Simulation summary

| crystal | case | method | remark | result |
|---|---|---|---|---|
| CH3CHCHC adsorbed on Co(0001) | - | rev-vdW-DF2 | - | shortest bond from adsorbate C to surface Co 1.83 Å; longest C-C bond length within the adsorbate 1.51 Å; longest C-H bond length within the adsorbate 1.12 Å |
| CCHCC on Al/Co-terminated CoAl(110) | - | rev-vdW-DF2 | - | shortest bond from adsorbate C to surface Co 1.79 Å; shortest bond from adsorbate C to surface Al 2.21 Å; longest C-C bond length within the adsorbate 1.40 Å; C-H bond length within the adsorbate 1.09 Å |
| CH$_{3}$N(CH$_{2}$)CHCHNCH$_{3}$ on Co/Si-terminated CoSi(100) | - | rev-vdW-DF2 | - | shortest bond from adsorbate C to surface Co 1.97 Å; shortest bond from adsorbate N to surface Co 1.96 Å; shortest bond from adsorbate C to surface Si 1.93 Å; longest C-N bond length within the adsorbate 1.49 Å; C-C bond length within the adsorbate 1.48 Å |
| CF$_{2}$/CoSi$_{2}$(111) adsorption system, bare substrate with Si-Co-Si trilayer termination | molecular adsorption, coverage 0.91 nm⁻² | r²SCAN+rVV10 | at best metastable, as a reacted form is lower in r2SCAN+rVV10 | shortest bond from adsorbate C to surface Co 1.97 Å; shortest bond from adsorbate C to surface Si 1.94 Å; largest change in C-F bond length on adsorption 0.044 Å |